* monoclinic InGaAl₂Sb₄ (No. 6): HSE06@PBE theoretical band gap 0.63 eV
* tetragonal Ba₂GaTaN₄ (No. 99): MACE-MPA-0+D3(BJ) (machine-learned potential) lowest optical phonon frequency at Γ (imaginary shown as negative) 70.69 1/cm